Cu2SbSe3 (C2/m)
functional: r2SCAN+rVV10
C_abs/V of a small sphere in water (400–700 nm): 8.9 μm²/μm³
C_abs/V of a small sphere in water (700–1350 nm): 7.4 μm²/μm³

Au3Sr2Zn5 (No. 72)
functional: r2SCAN meta-GGA
C_abs/V of a small sphere in water (400–700 nm): 20 μm²/μm³
C_abs/V of a small sphere in water (700–1350 nm): 3.8 μm²/μm³

Au4Si2Y (No. 65)
functional: r2SCAN meta-GGA
C_abs/V of a small sphere in water (400–700 nm): 18 μm²/μm³
C_abs/V of a small sphere in water (700–1350 nm): 5.8 μm²/μm³

YRuZn (Imma)
functional: r2SCAN meta-GGA
C_abs/V of a small sphere in water (400–700 nm): 16 μm²/μm³
C_abs/V of a small sphere in water (700–1350 nm): 4.8 μm²/μm³

Ca2LaPt9 (R-3m)
functional: r2SCAN meta-GGA
C_abs/V of a small sphere in water (400–700 nm): 15 μm²/μm³
C_abs/V of a small sphere in water (700–1350 nm): 4.1 μm²/μm³

Mg4Ni2Y (No. 136)
functional: r2SCAN meta-GGA
C_abs/V of a small sphere in water (400–700 nm): 17 μm²/μm³
C_abs/V of a small sphere in water (700–1350 nm): 4.7 μm²/μm³

BNiRh2Y (No. 123)
functional: r2SCAN meta-GGA
C_abs/V of a small sphere in water (400–700 nm): 14 μm²/μm³
C_abs/V of a small sphere in water (700–1350 nm): 2.6 μm²/μm³

CoSc8Zn3 (No. 186)
functional: r2SCAN meta-GGA
C_abs/V of a small sphere in water (400–700 nm): 17 μm²/μm³
C_abs/V of a small sphere in water (700–1350 nm): 5.1 μm²/μm³